Calculated properties

We ran DFT (PBEsol) on MoAlGe [I4mm] and found that its mean atomic volume is 14.9 A^3/atom.